{"formula": "O3-NaCoO2", "sg": "R-3m", "case": "+1% uniaxial strain along [1-100]", "xc": "WC", "remark": "doubtful", "direction-averaged hole mass mh (harmonic mean) [m₀]": 4.544}
{"formula": "CoAgRu2", "sg": "P6/mmm", "xc": "MACE-MPA-0 (machine-learned potential)", "elastic stiffness constant C44 [GPa]": 32.90, "Voigt-Reuss-Hill Poisson ratio ν_VRH": 0.338, "longitudinal wave velocity of the polycrystalline aggregate [km s⁻¹]": 4.653, "shear sound speed (polycrystalline) [km s⁻¹]": 2.303, "elastic Debye temperature θD [K]": 299.1}
{"formula": "cubic TaAg3", "sg": "Pm-3m", "case": "-3% uniaxial strain along [111]", "xc": "AM05", "average volume per atom [Å3/atom]": 16.9}
{"formula": "NbMoS4", "case": "two-dimensional crystal, +1% uniaxial strain in its plane, at right angles to a shortest lattice vector", "xc": "r2SCAN", "calculated band gap [eV]": 0.00}